compound; system; theory; remark; O 1s core-level binding energy (CLBE, from the surface's pre-adsorption vacuum level, aligned to one measured peak) [eV]; O 1s BE shift from the substrate signal [eV]; initial-state O 1s chemical shift referenced to the substrate signal [eV]; core-hole screening contribution to the O 1s BE shift relative to the substrate signal [eV]
(-111) face of monoclinic-phase HfO2 hydroxylated to 2.3 terminal and 2.3 bridging OH nm⁻² with 2.3 coadsorbed H2O nm⁻²; "surface O atom (bonded to 3 Hf, and to Mo of the adsorbate; 1.4 Å below the adsorbate-free surface's top heavy atom) beside intact adsorbed MoF6, adsorbate coverage of 0.76 per nm²"; r2SCAN ΔSCF on r2SCAN+rVV10 geometries; "its lab check passed, but had no case like this; a bond of the surface opens"; 535.97; 1.23; 1.41; -0.18